Calculated properties

[rev-vdW-DF2] Rh–acac bond cleavage on Rh(100) (Rh(acac)(CO)* → Rh(CO)* + acac*), acac: acetylacetonate: Rh-O bond length in the transition state (breaking bond) = 3.12 Å, TS imaginary mode frequency with a frozen slab (absolute value) = 61 cm⁻¹, Q_ads^TS (Bader, net) = -0.95 e, zero-point energy correction to the forward activation energy = -0.03 eV